Simulation summary

At the r²SCAN+rVV10 level, InAlTe5 (space group Cmc21) shows an E_form of -0.34 eV atom⁻¹.
As measured, ZrO2 (P21/c) has a formation enthalpy of -1100.6 kJ/mol, or -3.8023 eV/atom (monoclinic, 298 K). According to r²SCAN+rVV10, monoclinic ZrO2 (space group P21/c) has an E_form of -3.80 eV atom⁻¹.
According to DFT-r2SCAN, K3Na4Mn12Ga4As12Te4 (space group P-3m1) has an E_form of -0.57 eV atom⁻¹.
According to r²SCAN+U, LiTiWO4 (space group P4122) has an E_form of -2.49 eV atom⁻¹.
According to DFT-r2SCAN, Cs4SnO4 (space group P21/c) has an E_form of -1.62 eV atom⁻¹.
At the optB86b-vdW level, As2Te (space group P-3m1) shows an E_form of 0.03 eV atom⁻¹.
According to HSEsol, Rh2SiP2Te (space group P21) has an E_form of -0.72 eV atom⁻¹.
At the DFT-r2SCAN level, MoRe4N3 (space group P-6m2) shows an E_form of -0.14 eV atom⁻¹.
According to r²SCANh, Cs2RbHf3Ge3SbO16 (space group Cm) has an E_form of -2.56 eV atom⁻¹.
According to DFT-HSE06, Pb4Zr3TiO12 (space group R3m) has an E_form of -2.48 eV atom⁻¹.
At the r²SCAN+rVV10 level, Zr2Se3 (space group R-3) shows an E_form of -1.58 eV atom⁻¹.
At the DFT-r2SCAN level, CaOs2O6 (space group P-31m) shows an E_form of -1.67 eV atom⁻¹.